Simulation summary

DFT (r2SCAN) run on low-density amorphous structure of InGaZnO4 at 5.53 grams per cubic centimetre, O atom (bonded to 2 Ga; to 1 In and 3 Ga without the defect; 2.39 Å from the defect) at an O vacancy (charge 0; the missing O was bonded to 2 In and 2 Ga; nearest metals Ga at 1.7 Å, In at 1.8 Å, In at 2.4 Å, Ga at 2.5 Å and In at 3.3 Å) (remark: not checked against measurements; a learned potential made the glass; with the core hole its sign may differ) finished: initial-state O 1s core-level binding energy shift relative to the O average in the defect-free film = -0.11 eV, change in the atom's initial-state O 1s binding energy on introducing the defect = -0.25 eV